Simulation summary

r2SCAN+D3(BJ) predicts that MoS<sub>2</sub>Se<sub>2</sub>Te<sub>2</sub>W<sub>2</sub> (space group P3m1) (+1.5% biaxial strain in the (0001) plane) has a reflectance at 589 nm of 36.82 %, a refractive index at 589 nm of 3.841, an extinction coefficient at 589 nm of 0.939, a refractive index at 193 nm of 1.773 and an extinction coefficient at 193 nm of 1.984.